crystal & space group & system & functional & remark & result \\
\hline
SnHgS & Cmcm, orthorhombic & 1.5 GPa & r2SCAN+rVV10 & - & D(E) averaged from about 0.2 eV below to about 0.2 eV above EF 0.087 states/eV per atom \\
Nb₁₂TiTa₂ & I4/m, tetragonal & uniaxial [001] strain of -2.25% & r2SCAN+D3(BJ) & - & D(E) averaged from about 0.4 eV below to about 0.4 eV above EF 1.377 states/eV per atom \\
PbSbAsO6 & P312 & on the lattice of BaSbAsO6 & r2SCAN meta-GGA & - & bulk modulus K 86 GPa \\
Nb₃Hf₂Te₄ & Cm, monoclinic & - & DFT (PBEsol) & - & atomic volume 22.1 A^3/atom \\
Sn₂Cd₂PSb₃ & C2, monoclinic & +2.4% (001) biaxial strain, out-of-plane dimension fixed & DFT (PBEsol) & - & strain energy 11.05 meV per atom; average in-plane stress (σxx + σyy)/2 (tensile > 0) 2.301 GPa \\
Al₅Ni₄Ti & P4/mmm, tetragonal & +2% (001) biaxial strain, out-of-plane dimension fixed & DFT (PBEsol) & - & D(E) averaged from about 0.2 eV below to about 0.2 eV above EF 0.516 states/eV per atom; strain energy 9.966 meV per atom; average in-plane stress (σxx + σyy)/2 (tensile > 0) 6.331 GPa \\
RuPtF₆ & P312, trigonal & - & MACE-MPA-0 (machine-learned potential) & without LO-TO splitting & highest phonon wavenumber at q = 0 (without LO–TO splitting) 433 cm⁻¹ \\
PtTiHf₂Se₈ & P2/m, monoclinic & 2 GPa & HSE06 hybrid DFT & doubtful & calculated minimum direct band gap 0.432 eV \\
alpha-Mg₂C₃ & - & 3 GPa & HSE06 hybrid DFT & - & me* 0.44 m0 \\
AlMg₂LiSe₄ & I4̄, tetragonal & - & r2SCAN meta-GGA & - & bulk modulus K 46 GPa \\
IrCo2PtAl4 & R-3m & - & r2SCAN meta-GGA & - & formation enthalpy -0.83 eV atom⁻¹ \\
AuAgO₂ & Cmcm, orthorhombic & - & MACE-MPA-0 (machine-learned potential) & - & formation enthalpy -0.12 eV atom⁻¹ \\